Computed values

Compound	Symmetry	Theory	Density of states within about 0.2 eV of the Fermi energy [states/eV per atom]
YScZn2Ga2	#164	MGGAC	0.421